DFT results

According to r²SCAN, the Nb$_{Ta}$ defect in TaPt$_2$Ni (Pmmn) (sublattice concentration 1/8) has a DOS near E$_F$ (about ±0.4 eV) of 0.534 states/eV per atom.
According to optPBE-vdW, a (110)-oriented surface of RhNi$_4$ (I4/mmm) (d$_{slab}$ = 7.2 Å) (remark: doubtful: it includes the strain energy of another functional's geometry) has a surface energy σ of 2.20 J/m2.
According to PET-MAD-S 1.6 (machine-learned potential), the Sn$_{Pb}$ defect in La$_2$Pd$_2$Pb (P4/mbm) (sublattice concentration 1/6) has a substitutional energy of -0.26 eV.
According to r²SCAN, NaAgZnCdIn$_2$S$_6$ (Pm) has an E$_f$ of -0.82 eV per atom.
According to r²SCAN, Ca$_2$Zn$_4$AlSn$_3$ (C222) (remark: doubtful) has a formation energy referenced to the I4/mmm phases of CaZn$_2$Al$_2$ and CaZn$_2$Sn$_2$ of 6.658 meV per atom.
At the PET-OMat-S (machine-learned potential) level, Au substituting for Ru in Hf2MoRu (P4/mmm) (1 in 8) shows a substitutional energy of 0.34 eV.
At the LDA level, a (001)-oriented surface of MgCo$_4$Ge$_6$ (I$\bar{4}$2m) (d$_{slab}$ = 12.9 Å) (remark: doubtful: it includes the strain energy of another functional's geometry) shows a surface energy σ of 1.69 J/m2.
According to HSE06, the Ar$_{i}^{×}$ defect in Ca$_6$AuAg (I4/mmm) (calculated in a cell of 32 atoms) has a DOS near E$_F$ (about ±0.4 eV) of 0.695 states/eV per atom.
According to r2SCAN+D3(BJ)-ATM, the Va$_{Zn}^{×}$ defect in Fr$_2$ZnTe$_2$ (C2/c) (calculated in a cell of 30 atoms) has a net spin magnetization integrated over the cell of 2 μB and a maximum spin magnetic moment on a single atom of 0.265 μB.
At the HSE06 level, a (100)-oriented surface of Ir$_4$Rh$_5$ (I4/mmm) (d$_{slab}$ = 8.1 Å) shows a DOS near E$_F$ (about ±0.2 eV) of 0.836 states/eV per atom.
At the r²SCAN level, the Va$_{O}^{×}$ defect (site 2 of 2) in PtNiPb$_2$O$_6$ (R3) (40-atom cell, chemical potentials of the pure elements) (remark: not the ground state) shows an energy of formation of 1.75 eV.
According to SevenNet-l3i5 (machine-learned potential), TiCoSn (Pnma) has an incompressibility of 124 GPa.
At the r²SCAN level, Pd$_5$AuAl$_6$ (P2/m) shows an a-axis lattice constant of 4.363 Å, a b of 6.081 Å, a unit-cell parameter c of 6.884 Å, a density of 8.511 g/cc, a nearest-neighbor distance averaged over all atoms of 2.618 Å and a conventional unit cell angle β of 107.9 °.
At the PBEsol level, a (110)-oriented film of TiTe$_4$ (~14 Å thick, outermost Te replaced by Se) shows a nearest-neighbor distance averaged over all atoms of 2.723 Å, a thickness excluding van der Waals radii of 12.71 Å and a first-neighbor distance from a substitutional site to the film's host atoms of 2.508 Å.
At the LDA level, a (101)-oriented surface of Ta$_3$WMn$_2$ (P4/mmm) (d$_{slab}$ = 11.7 Å) (remark: doubtful: the result may owe much to the strain of another method's geometry) shows a net spin moment of 0.28 μB per atom.
According to r²SCAN, Zr$_3$CoAl$_3$Sn$_2$ (P$\bar{6}$2m) has a DOS near E$_F$ (about ±0.2 eV) of 0.359 states/eV per atom, a spin polarization near the Fermi level of -13.76 % and a maximum spin magnetic moment on a single atom of 1.083 μB.
According to HSE06, a (11$\bar{2}$0)-oriented surface of RbScHgBr$_6$ (P312) (d$_{slab}$ = 14.1 Å) has a computed E$_g$ (direct) of 3.591 eV.
At the AM05 level, PbSnTe$_2$ (Pmma) shows a DOS near E$_F$ (about ±0.4 eV) of 0.168 states/eV per atom.
According to r²SCAN, the (0001) surface of Co4Ni3 (P63/m) (7.9 Å film) has a DOS near E$_F$ (about ±0.2 eV) of 0.955 states/eV per atom, a spin polarization near the Fermi level of -72.33 % and a maximum spin magnetic moment on a single atom of 2.034 μB.
At the r2SCAN+rVV10 level, Ta$_2$Sn$_4$Pt$_2$PSe$_{15}$ (Pm) (middle pair) shows a shortest P–P distance of 3.725 Å.
At the WC level, a two-dimensional structure of ordered GeS$_{0.25}$Se$_{0.75}$ shows an E$_{vac}$ − E$_{CBM}$ of 3.43 eV.
At the r²SCAN level, MoIrCo$_3$Ni$_3$ (P$\bar{4}$m2) shows a DOS near E$_F$ (about ±0.4 eV) of 1.015 states/eV per atom, a spin polarization near the Fermi level of -13.85 % and a maximum spin magnetic moment on a single atom of 1.635 μB.
According to r2SCAN+SOC, the Va$_{Sn}^{×}$ defect (site 3 of 4) in Ba$_2$Ga$_3$Sn$_5$ (P$\bar{4}$m2) (calculated in a cell of 30 atoms) has a DOS near E$_F$ (about ±0.4 eV) of 0.404 states/eV per atom.
According to PBEsol, Na2Li2Ta3NbTe8 (Cm) has a formation energy referenced to the P$\bar{3}$m1 phases of NaLiNb$_2$Te$_4$ and NaLiTa$_2$Te$_4$ of -0.527 meV per atom.
According to PBEsol, a (001)-oriented surface of RbBeI$_3$ (C2/m) (d$_{slab}$ = 18.0 Å) has a surface energy σ of 0.04 J/m2.
According to PBEsol, the Mn$_{Ru}$ defect in NaSr$_3$RuO$_6$ (R$\bar{3}$c) (sublattice concentration 1/4) (remark: not the ground state) has a net spin magnetization integrated over the cell of 11 μB and a maximum spin magnetic moment on a single atom of 2.416 μB.
At the optB86b-vdW level, Cl substituting for P in chalcopyrite ZnSiP2 (I-42d) (1 in 16) (remark: doubtful: it includes the strain energy of another functional's geometry) shows a substitutional energy of 1.18 eV.
At the LDA level, LaAuCuGa2 (P4/nmm) (remark: doubtful: it includes the strain energy of another functional's geometry) shows an E$_f$ of -0.58 eV per atom.
At the r²SCAN level, the Cd$_{In}$ defect (9-fold site) in AgIn$_5$ (I4/mcm) (sublattice concentration 1/20) shows a DOS near E$_F$ (about ±0.4 eV) of 0.336 states/eV per atom.
According to r²SCAN, a (110)-oriented film of Pt$_2$Ag$_3$ (~9 Å thick ({210} of the parent cubic lattice), outermost Ag replaced by Cu) has a DOS near E$_F$ (about ±0.2 eV) of 0.551 states/eV per atom.
At the rVV10 level, a two-dimensional structure of Cu$_2$MoSe$_4$ (I$\bar{4}$2m) (2-layer stack) shows an ionization energy of 5.33 eV.
According to r²SCAN, a (100)-oriented surface of Ir$_3$RhIn$_4$ (I4/mmm) (d$_{slab}$ = 6.9 Å) has a workfunction of 4.75 eV.